Simulation summary

1. GeO₈Zr₃ (Pmmm): GGA-PBEsol electron effective mass 0.36 m_e
2. AlO₆Sc₃ (R3): BLYP (remark: doubtful) electron effective mass 2.79 m_e